BaCr2O4 [Pmmn, orthorhombic]
functional: r2SCAN+U
mean phonon frequency (Ba): 106 cm-1
mean phonon frequency (Cr): 313 cm-1
mean phonon frequency (O): 448 cm-1